Simulation summary

When Nb5Sn in Cmmm, #65 is calculated with MACE-MPA-0 (machine-learned potential), the energy of formation is -0.09 eV per atom.